{"formula": "gas-phase dissociative electron attachment e⁻ + NbF4(NHMe) → NbF4⁻ + NHMe", "xc": "CCSD(T)//ωB97X-D3(BJ)", "remark": "not checked against measurements", "thermochemical reaction threshold ΔE(0 K) [eV]": 1.70}